Simulation summary

| compound | system | functional | shortest N–Cu bond length, q = +1 [angstrom] | displacement of N from the lattice site in charge state +1 [angstrom] | shortest N–Cu bond length, q = 0 [angstrom] | displacement of N from the lattice site in charge state 0 [angstrom] | shortest N–Cu bond length, q = -1 [angstrom] | displacement of N from the lattice site in charge state -1 [angstrom] |
|---|---|---|---|---|---|---|---|---|
| cuprite (cuprous oxide) | N_O defect | DFT-HSE06 | 1.80 | 0.04 | 1.80 | 0.05 | 1.81 | 0.01 |